Calculated properties

Q: What does DFT-r2SCAN give for TlCuCs2F6 (space group Fm-3m, no. 225) (keeping the Rb2CuTlF6 lattice)?
A: The density of states within about 0.2 eV of the Fermi level is 0.344 states/eV per atom, the spin polarisation near the Fermi level is -62.53 % and the largest spin moment on one atom is 0.553 μB.